First-principles data

Q: What does optB88-vdW//r2SCAN+rVV10 give for the reaction MoF6 → MoF5* + F* at a full inhibitor layer of ethanol (bound by EtOH → C2H5O* + ½ H2; 6.7 per nm²), less one molecule per cell, on bare W(110) surface (1.48 nm² periodic slab model) (remark: not checked against measurements; from a constrained structure, not a true saddle; the inhibitors move aside, over an unknown barrier; the reference layer relaxed to a lower form; the top may be a constrained point on the way into the layer)?
A: The energy of the transition state with respect to the separated reactants is -0.70 eV and the transition-state energy difference between the inhibited and uninhibited surfaces (inhibited − uninhibited, each at its best site) is 2.00 eV.